Simulation summary

1. free pair of neutral aluminum and phosphorus atoms, lowest potential curve found, separated-atom asymptote set to zero: scalar-relativistic CCSD(T) (remark: not checked against measurements) interaction energy at a separation of 0.4 Å 953.0 eV, interaction energy at a separation of 0.45 Å 737.4 eV, interaction energy at a separation of 0.5 Å 549.8 eV, interaction energy at a separation of 0.6 Å 308.5 eV, interaction energy at a separation of 0.7 Å 183.3 eV, interaction energy at a separation of 0.8 Å 115.3 eV
2. an isolated pair of neutral Mg and S atoms, lowest electronic state found, relative to the separate atoms: scalar-relativistic Hartree-Fock (remark: not checked against measurements) interaction energy at a separation of 1.5 Å 7.680 eV, interaction energy at a separation of 1.6 Å 4.584 eV, interaction energy at a separation of 1.8 Å 1.068 eV, interaction energy at a separation of 2 Å -0.595 eV
3. free pair of neutral palladium and platinum atoms, lowest potential curve found, separated-atom asymptote set to zero: scalar-relativistic r²SCAN (remark: not checked against measurements; lacks spin-orbit coupling, which matters here) interaction energy at a separation of 1.8 Å 3.377 eV, interaction energy at a separation of 2 Å -0.977 eV, interaction energy at a separation of 2.2 Å -2.395 eV
4. free pair of neutral nickel and niobium atoms, lowest potential curve found, separated-atom asymptote set to zero: scalar-relativistic CCSD(T) (remark: not checked against measurements) interaction energy at a separation of 0.3 Å 7468.3 eV, interaction energy at a separation of 0.35 Å 4996.7 eV, interaction energy at a separation of 0.4 Å 3482.3 eV, interaction energy at a separation of 0.45 Å 2479.6 eV, interaction energy at a separation of 0.5 Å 1810.5 eV, interaction energy at a separation of 0.6 Å 1006.1 eV
5. an isolated pair of neutral Ag and Hf atoms, lowest electronic state found, relative to the separate atoms: scalar-relativistic LDA (remark: not checked against measurements) interaction energy at a separation of 0.9 Å 385.9 eV, interaction energy at a separation of 1 Å 234.4 eV
6. free pair of neutral calcium and arsenic atoms, lowest potential curve found, separated-atom asymptote set to zero: scalar-relativistic LDA (remark: not checked against measurements) interaction energy at a separation of 1.8 Å 2.413 eV, interaction energy at a separation of 2 Å -0.253 eV, interaction energy at a separation of 2.2 Å -1.335 eV, interaction energy at a separation of 2.4 Å -2.022 eV
7. free pair of neutral sulfur and cadmium atoms, lowest potential curve found, separated-atom asymptote set to zero: scalar-relativistic r²SCAN (remark: not checked against measurements) interaction energy at a separation of 0.6 Å 819.4 eV, interaction energy at a separation of 0.7 Å 498.6 eV, interaction energy at a separation of 0.8 Å 297.1 eV, interaction energy at a separation of 0.9 Å 179.3 eV, interaction energy at a separation of 1 Å 111.3 eV, interaction energy at a separation of 1.1 Å 70.97 eV
8. free pair of neutral fluorine and chlorine atoms, lowest potential curve found, separated-atom asymptote set to zero: scalar-relativistic Hartree-Fock (remark: not checked against measurements) interaction energy at a separation of 1.4 Å 0.488 eV, interaction energy at a separation of 1.5 Å -0.245 eV
9. free pair of neutral iodine and mercury atoms, lowest potential curve found, separated-atom asymptote set to zero: scalar-relativistic LDA (remark: not checked against measurements) interaction energy at a separation of 0.4 Å 8992.7 eV, interaction energy at a separation of 0.45 Å 6299.3 eV, interaction energy at a separation of 0.5 Å 4570.7 eV, interaction energy at a separation of 0.6 Å 2565.9 eV, interaction energy at a separation of 0.7 Å 1488.4 eV, interaction energy at a separation of 0.8 Å 899.2 eV
10. an isolated pair of neutral Na and Zr atoms, lowest electronic state found, relative to the separate atoms: scalar-relativistic r²SCAN (remark: not checked against measurements; r2SCAN's free Zr atom has a configuration that isn't the lowest in CCSD(T)) interaction energy at a separation of 2.4 Å 0.163 eV, interaction energy at a separation of 2.6 Å -0.244 eV, interaction energy at a separation of 2.8 Å -0.480 eV
11. free pair of neutral hydrogen and copper atoms, lowest potential curve found, separated-atom asymptote set to zero: scalar-relativistic r²SCAN (remark: not checked against measurements) interaction energy at a separation of 1.2 Å -2.299 eV
12. free pair of neutral nitrogen and lanthanum atoms, lowest potential curve found, separated-atom asymptote set to zero: scalar-relativistic ωB97M-V (remark: not checked against measurements) interaction energy at a separation of 0.5 Å 776.6 eV, interaction energy at a separation of 0.6 Å 440.9 eV, interaction energy at a separation of 0.7 Å 266.8 eV, interaction energy at a separation of 0.8 Å 165.7 eV, interaction energy at a separation of 0.9 Å 100.6 eV, interaction energy at a separation of 1 Å 57.85 eV
13. an isolated pair of neutral Na and Rh atoms, lowest electronic state found, relative to the separate atoms: scalar-relativistic r²SCAN (remark: not checked against measurements) interaction energy at a separation of 1.8 Å 1.856 eV, interaction energy at a separation of 2 Å 0.273 eV, interaction energy at a separation of 2.2 Å -0.697 eV, interaction energy at a separation of 2.4 Å -1.176 eV
14. an isolated pair of neutral As and Kr atoms, lowest electronic state found, relative to the separate atoms: scalar-relativistic ωB97M-V (remark: not checked against measurements) interaction energy at a separation of 0.3 Å 7704.7 eV, interaction energy at a separation of 0.35 Å 5170.6 eV, interaction energy at a separation of 0.4 Å 3618.1 eV, interaction energy at a separation of 0.45 Å 2579.5 eV, interaction energy at a separation of 0.5 Å 1892.5 eV, interaction energy at a separation of 0.6 Å 1080.0 eV
15. free pair of neutral potassium and arsenic atoms, lowest potential curve found, separated-atom asymptote set to zero: scalar-relativistic Hartree-Fock (remark: not checked against measurements) interaction energy at a separation of 1.8 Å 7.462 eV, interaction energy at a separation of 2 Å 4.646 eV, interaction energy at a separation of 2.2 Å 2.513 eV, interaction energy at a separation of 2.4 Å 1.177 eV, interaction energy at a separation of 2.6 Å 0.483 eV
16. free pair of neutral neon and antimony atoms, lowest potential curve found, separated-atom asymptote set to zero: scalar-relativistic PBE0 (remark: not checked against measurements) interaction energy at a separation of 3 Å 0.112 eV, interaction energy at a separation of 3.25 Å 0.046 eV
17. an isolated pair of neutral Be and Ta atoms, lowest electronic state found, relative to the separate atoms: scalar-relativistic ωB97M-V (remark: not checked against measurements; lacks spin-orbit coupling, which matters here) interaction energy at a separation of 1.3 Å 10.17 eV, interaction energy at a separation of 1.4 Å 6.856 eV, interaction energy at a separation of 1.5 Å 4.652 eV, interaction energy at a separation of 1.6 Å 3.178 eV, interaction energy at a separation of 1.8 Å 1.340 eV, interaction energy at a separation of 2 Å 0.031 eV
18. free pair of neutral hydrogen and mercury atoms, lowest potential curve found, separated-atom asymptote set to zero: scalar-relativistic LDA (remark: not checked against measurements) interaction energy at a separation of 0.7 Å 44.90 eV, interaction energy at a separation of 0.8 Å 26.46 eV, interaction energy at a separation of 0.9 Å 15.62 eV, interaction energy at a separation of 1 Å 9.039 eV, interaction energy at a separation of 1.1 Å 4.977 eV, interaction energy at a separation of 1.2 Å 2.469 eV
19. free pair of neutral potassium and strontium atoms, lowest potential curve found, separated-atom asymptote set to zero: scalar-relativistic LDA (remark: not checked against measurements) interaction energy at a separation of 1.2 Å 67.85 eV, interaction energy at a separation of 1.3 Å 47.92 eV, interaction energy at a separation of 1.4 Å 34.33 eV, interaction energy at a separation of 1.5 Å 24.79 eV, interaction energy at a separation of 1.6 Å 17.97 eV, interaction energy at a separation of 1.8 Å 9.697 eV
20. free pair of neutral cobalt and strontium atoms, lowest potential curve found, separated-atom asymptote set to zero: scalar-relativistic r²SCAN (remark: not checked against measurements) interaction energy at a separation of 0.25 Å 10458.2 eV, interaction energy at a separation of 0.3 Å 6891.7 eV, interaction energy at a separation of 0.35 Å 4564.5 eV, interaction energy at a separation of 0.4 Å 3158.1 eV, interaction energy at a separation of 0.45 Å 2269.0 eV, interaction energy at a separation of 0.5 Å 1657.8 eV
21. free pair of neutral scandium and lead atoms, lowest potential curve found, separated-atom asymptote set to zero: scalar-relativistic LDA (remark: not checked against measurements; lacks spin-orbit coupling, which matters here) interaction energy at a separation of 1.6 Å 16.10 eV, interaction energy at a separation of 1.8 Å 5.780 eV, interaction energy at a separation of 2 Å 1.006 eV, interaction energy at a separation of 2.2 Å -1.084 eV, interaction energy at a separation of 2.4 Å -2.209 eV, interaction energy at a separation of 2.6 Å -2.573 eV
22. free pair of neutral vanadium and zirconium atoms, lowest potential curve found, separated-atom asymptote set to zero: scalar-relativistic LDA (remark: not checked against measurements) interaction energy at a separation of 2 Å -4.753 eV
23. an isolated pair of neutral Mn and Rh atoms, lowest electronic state found, relative to the separate atoms: scalar-relativistic CCSD(T) (remark: not checked against measurements) interaction energy at a separation of 0.7 Å 541.0 eV, interaction energy at a separation of 0.8 Å 305.3 eV, interaction energy at a separation of 0.9 Å 179.2 eV, interaction energy at a separation of 1 Å 107.6 eV, interaction energy at a separation of 1.1 Å 64.41 eV, interaction energy at a separation of 1.2 Å 38.12 eV
24. free pair of neutral xenon and tantalum atoms, lowest potential curve found, separated-atom asymptote set to zero: scalar-relativistic r²SCAN (remark: not checked against measurements; lacks spin-orbit coupling, which matters here) interaction energy at a separation of 1.2 Å 139.7 eV, interaction energy at a separation of 1.3 Å 95.86 eV, interaction energy at a separation of 1.4 Å 66.02 eV, interaction energy at a separation of 1.5 Å 45.36 eV, interaction energy at a separation of 1.6 Å 31.19 eV, interaction energy at a separation of 1.8 Å 14.73 eV
25. free pair of neutral helium and boron atoms, lowest potential curve found, separated-atom asymptote set to zero: scalar-relativistic LDA (remark: not checked against measurements) interaction energy at a separation of 0.25 Å 215.6 eV, interaction energy at a separation of 0.3 Å 151.8 eV, interaction energy at a separation of 0.35 Å 108.9 eV, interaction energy at a separation of 0.4 Å 78.85 eV, interaction energy at a separation of 0.45 Å 57.55 eV, interaction energy at a separation of 0.5 Å 42.29 eV
26. free pair of neutral gallium and palladium atoms, lowest potential curve found, separated-atom asymptote set to zero: scalar-relativistic LDA (remark: not checked against measurements) interaction energy at a separation of 0.7 Å 638.9 eV, interaction energy at a separation of 0.8 Å 387.2 eV, interaction energy at a separation of 0.9 Å 241.8 eV, interaction energy at a separation of 1 Å 152.3 eV, interaction energy at a separation of 1.1 Å 95.18 eV, interaction energy at a separation of 1.2 Å 57.97 eV
27. an isolated pair of neutral Cl and Ca atoms, lowest electronic state found, relative to the separate atoms: scalar-relativistic MP2 (remark: not checked against measurements) interaction energy at a separation of 0.15 Å 11746.0 eV, interaction energy at a separation of 0.2 Å 6745.5 eV, interaction energy at a separation of 0.25 Å 4316.4 eV, interaction energy at a separation of 0.3 Å 2941.4 eV, interaction energy at a separation of 0.35 Å 2018.9 eV, interaction energy at a separation of 0.4 Å 1431.4 eV
28. free pair of neutral phosphorus and niobium atoms, lowest potential curve found, separated-atom asymptote set to zero: scalar-relativistic Hartree-Fock (remark: not checked against measurements) interaction energy at a separation of 0.2 Å 11207.0 eV, interaction energy at a separation of 0.25 Å 6863.6 eV, interaction energy at a separation of 0.3 Å 4487.2 eV, interaction energy at a separation of 0.35 Å 3110.2 eV, interaction energy at a separation of 0.4 Å 2247.6 eV, interaction energy at a separation of 0.45 Å 1622.3 eV
29. an isolated pair of neutral Co and I atoms, lowest electronic state found, relative to the separate atoms: scalar-relativistic MP2 (remark: not checked against measurements) interaction energy at a separation of 1.4 Å 24.71 eV, interaction energy at a separation of 1.5 Å 14.93 eV, interaction energy at a separation of 1.6 Å 8.348 eV, interaction energy at a separation of 1.8 Å 1.031 eV, interaction energy at a separation of 2 Å -1.990 eV, interaction energy at a separation of 2.2 Å -3.014 eV
30. free pair of neutral nitrogen and bromine atoms, lowest potential curve found, separated-atom asymptote set to zero: scalar-relativistic MP2 (remark: not checked against measurements) interaction energy at a separation of 0.125 Å 11491.2 eV, interaction energy at a separation of 0.15 Å 8270.3 eV, interaction energy at a separation of 0.2 Å 4750.0 eV, interaction energy at a separation of 0.25 Å 3046.2 eV, interaction energy at a separation of 0.4 Å 990.8 eV, interaction energy at a separation of 0.45 Å 713.1 eV
31. an isolated pair of neutral P and Sb atoms, lowest electronic state found, relative to the separate atoms: scalar-relativistic ωB97M-V (remark: not checked against measurements; the basis may hold a barely bound electron too tightly) interaction energy at a separation of 0.4 Å 2634.9 eV
32. free pair of neutral chlorine and cadmium atoms, lowest potential curve found, separated-atom asymptote set to zero: scalar-relativistic MP2 (remark: not checked against measurements) interaction energy at a separation of 0.3 Å 5770.0 eV, interaction energy at a separation of 0.35 Å 3970.0 eV, interaction energy at a separation of 0.4 Å 2773.9 eV, interaction energy at a separation of 0.5 Å 1482.4 eV, interaction energy at a separation of 0.6 Å 868.9 eV, interaction energy at a separation of 0.7 Å 522.1 eV